DFT results

non-crystalline InGaZnO4, Ga atom (bonded to 4 O; to 5 O without the defect; 2.29 Å from the defect) at an O vacancy (charge +2; the missing O was bonded to 1 In, 1 Ga and 1 Zn; nearest metals In at 2.1 Å, Ga at 2.3 Å, Zn at 2.4 Å, In at 3.0 Å and In at 3.4 Å); LAK on r²SCAN geometries (remark: such values missed their lab check; a learned potential made the glass); quadrupole coupling C_Q of ⁷¹Ga 26.7 MHz
amorphous Ga2O3, Ga atom (bonded to 5 O; 3.96 Å from the defect) at an O vacancy (charge +2; the missing O was bonded to 3 Ga; nearest metals Ga at 2.3 Å, Ga at 2.4 Å, Ga at 2.7 Å, Ga at 3.0 Å and Ga at 3.3 Å); LAK on r²SCAN geometries (remark: such values missed their lab check; a learned potential made the glass); quadrupole coupling C_Q of ⁷¹Ga -21.6 MHz